Computed values

monoclinic InSeF (C2/m) by LDA => formation energy per atom -1.5 eV/atom
cubic Ra$_2$SrPtO$_6$ (Fm$\bar{3}$m), Y at the Ra position, site fraction 1/8 by HSE06 (remark: doubtful: the cells may be in different spin or electronic states, so their differences needn't come from the stated change) => DOS near E$_F$ (about ±0.4 eV) 0.471 states/eV per atom
monoclinic Rh$_3$PtTe$_8$ (C2/m), neutral B interstitial, 36-site supercell, all Δμ = 0 relative to the elemental phases by r2SCAN => energy of formation 1.8 eV
rhombohedral TiMoC (R3m), neutral C vacancy (site 2 of 2), 24-site supercell, all Δμ = 0 relative to the elemental phases by TPSS (remark: doubtful: it includes the strain energy of another functional's geometry) => energy of formation 1.9 eV
(100)-oriented orthorhombic Nb$_3$WMo$_2$ surface (Cmmm), 4.5 Å thick by r2SCAN+SOC (remark: doubtful: the cells may differ in a second way, such as a distortion that only some of them made, so their differences needn't come from the stated change) => electron work function 4.4 eV
ZrSeTe (P63mc), sheet, 5 layers by r2SCAN => ionization energy 5.0 eV
Zr3MoAl2N2 (P3m1), (11-20) surface, 7.9 Å film by LDA (remark: doubtful: it includes the strain energy of another functional's geometry) => γ$_{surf}$ 2.1 J/m2
(110)-oriented tetragonal IrPtGe$_4$ surface (I4$_1$/amd), 8.4 Å thick by r2SCAN-L (remark: doubtful: it includes the strain energy of another functional's geometry) => γ$_{surf}$ 0.9 J/m2
In6NP5 (P3m1), neutral O interstitial, 36-atom cell by HISS => calculated gap between the highest occupied and lowest unoccupied levels 0.160 eV
(100)-oriented tetragonal CaPd$_4$Bi$_2$ surface (P4$_2$/mnm), 12.0 Å thick by WC => DOS near E$_F$ (about ±0.2 eV) 0.619 states/eV per atom
Co2Si (Pnma), Fe substituting for Si, 12.5% Fe by HISS => DOS near E$_F$ (about ±0.4 eV) 0.188 states/eV per atom, spin polarisation of the electronic states near the Fermi level 9.75 %, M$_{tot}$ per cell 23.7 Bohr magnetons, largest local spin magnetic moment μ$_{spin}$ 3.277 Bohr magnetons
TaNb3Ni4Si4 (Pm) by r2SCAN => formation energy per atom -0.7 eV/atom
(10$\bar{1}$0)-oriented hexagonal Y$_3$NiSn$_5$ surface (P$\bar{6}$2m), 19.9 Å thick by r2SCAN => calculated band gap 0.0 eV
trigonal Ge$_2$Bi$_2$S$_5$ (P$\bar{3}$m1) by r2SCAN+rVV10 => mean atomic volume 23 Å3/atom
tetragonal CdSn$_4$Te$_5$ (I4/mmm), neutral Cd on the Te site (next to 4 Cd and 2 Sn), 50-site supercell by HSE06 => DOS near E$_F$ (about ±0.4 eV) 0.162 states/eV per atom
Hf$_2$Au$_3$Cu, thin (110)-oriented layer, with a thickness of about 7 Å by PBEsol => electron work function 4.5 eV
Pt2Pd4In (C2/m), (001) surface, 12.5 Å film by r2SCAN+SOC (remark: doubtful: it includes the strain energy of another functional's geometry) => γ$_{surf}$ 2.2 J/m2
Ni2AgCuIn2 (P3m1), (11-20) surface, 8.7 Å film by PBEsol => DOS near E$_F$ (about ±0.2 eV) 0.582 states/eV per atom
monoclinic Ca$_2$OsInO$_6$ (P2$_1$/c) by HISS (remark: not the ground state) => calculated width of the largest electronic gap close to E$_F$ 3.075 eV, calculated gap between the highest occupied and lowest unoccupied levels 3.075 eV, largest local spin magnetic moment μ$_{spin}$ 1.782 Bohr magnetons
Rb4Na2BiAs (C2/m) by LDA (remark: doubtful: it includes the strain energy of another functional's geometry) => alloy formation enthalpy from the P63/mmc parent compounds Rb$_2$NaBi and Rb$_2$NaAs 8.595 meV/atom
monoclinic Ba$_2$PtAs$_2$ (C2/m) by PBEsol (remark: without LO-TO splitting) => maximum zone-center phonon frequency (no LO-TO splitting) 208 cm^-1
MnFe2Pt2Ni5 (C2/m), Mo substituting for Fe, 1 in 6 by PBEsol => DOS near E$_F$ (about ±0.4 eV) 1.049 states/eV per atom, spin polarisation of the electronic states near the Fermi level -20.91 %, M$_{tot}$ per cell 31.48 Bohr magnetons, largest local spin magnetic moment μ$_{spin}$ 3.117 Bohr magnetons
monoclinic Ca$_6$SeTe$_5$ (C2/m) by r2SCAN+D3(BJ)-ATM+SOC (remark: doubtful: it includes the strain energy of another functional's geometry) => formation energy per atom -2.0 eV/atom
tetragonal GeSi$_2$ (P$\bar{4}$m2), neutral Ge on the Si site (site 4 of 5), Si-rich environment, 48 atoms per supercell by HSE06 (remark: doubtful: it includes the strain energy of another functional's geometry) => energy of formation 0.0 eV